compound; space group; functional; near-Fermi-level density of states (DOS, window half-width ≈ 0.4 eV) [states/eV per atom]
YW4O12; I4/mmm; HSE06; 0.180